Computed values

W-site K in ditungsten carbide [P$\bar{3}$1m] (chemical-potential range limited by precipitation of the pure elements or by vacancies forming spontaneously, without other compounds as competing phases) was studied in optB86b-vdW on r2SCAN geometries (remark: not checked against measurements), where its solution energy (W-rich, K from bulk K) equals 5.11 eV and its solution energy (C-rich, K from bulk K) equals 5.03 eV.
Within DD-PBE0 on r2SCAN geometries, an excess Co atom in non-crystalline Y$_{2}$O$_{3}$ (q = -1, E$_{F}$ = E$_{g}$/2 above the VBM, average of the lowest-energy sites of all cells) (remark: not checked against measurements; a learned potential made the glass; charge or spin leaves the guest in some cells; the glass settled further in some cells) is found to have a solution energy (against a free Co atom) of -0.14 eV.
an extra Rh atom in amorphous MgAl2O4 (charge 0, mean over cells' lowest sites) was studied in r2SCAN (remark: not checked against measurements; a learned potential made the glass), where its solution energy (against bulk Rh) equals 3.39 eV and its solution energy (against a free Rh atom) equals -2.02 eV.
N-site In in vanadium nitride [P$\bar{6}$m2] was studied in r2SCAN (remark: not checked against measurements; a structure wasn't relaxed in its final electronic state), where its solution energy (against bulk In and N2) equals 13.54 eV.
Within RPBE on r2SCAN geometries, Si-site Mn in trinickel silicide [Pm$\bar{3}$m] (chemical-potential range limited by precipitation of the pure elements or by vacancies forming spontaneously, without other compounds as competing phases) (remark: not checked against measurements) is found to have a solution energy (Ni-rich, Mn from bulk Mn) of -0.10 eV and a solution energy (Si-rich, Mn from bulk Mn) of 1.60 eV.
Ta-site Ir in ditantalum nitride [P$\bar{3}$1m] (chemical-potential range limited by precipitation of the pure elements or by vacancies forming spontaneously, without other compounds as competing phases) was studied in optB86b-vdW on r2SCAN geometries (remark: not checked against measurements), where its solution energy (Ta-rich, Ir from bulk Ir) equals 2.62 eV and its solution energy (N-rich, Ir from bulk Ir) equals 1.08 eV.
Within PBEsol on r2SCAN geometries, a Ta interstitial in trimolybdenum silicide [Pm$\bar{3}$n] (remark: not checked against measurements; it pushes an atom of Mo off its site) is found to have a solution energy (against bulk Ta) of 7.23 eV.
Within PBEsol on r2SCAN geometries, Sc-site Pt in ScAl [Pm$\bar{3}$m] (chemical-potential range limited by precipitation of the pure elements or by vacancies forming spontaneously, without other compounds as competing phases) (remark: not checked against measurements; may not be converged with the cell's size) is found to have a solution energy (Sc-rich, Pt from bulk Pt) of -0.65 eV and a solution energy (Al-rich, Pt from bulk Pt) of -1.59 eV.
C-site Ag in molybdenum monocarbide [P$\bar{6}$m2] was studied in PBEsol on r2SCAN geometries (remark: not checked against measurements), where its solution energy (against bulk Ag and diamond) equals 8.78 eV.
Within PBEsol on rescaled r2SCAN geometries, nitrogen trapped by the vanadium vacancy in vanadium disilicide [P6$_{2}$22] (V vacancy creation plus N insertion beside 4 Si, chemical potentials set by N$_{2}$ gas and pure vanadium) (remark: not checked against measurements) is found to have a solution energy (without zero-point energy) of 4.03 eV and a solution energy (with zero-point energy from r2SCAN) of 4.05 eV.
Within PBEsol on r2SCAN geometries, an excess Y atom in non-crystalline Ni$_{55}$W$_{45}$ (relaxed from the largest voids, site-averaged) (remark: not checked against measurements; a learned potential made the glass) is found to have a solution energy (against bulk Y) of 0.70 eV.
Within optB86b-vdW on r2SCAN geometries, a Na interstitial in Ta$_{4}$N$_{3}$ [I4/mmm] (NaCl-derived structure with ordered structural vacancies) (remark: not checked against measurements) is found to have a solution energy (against bulk Na) of 8.49 eV.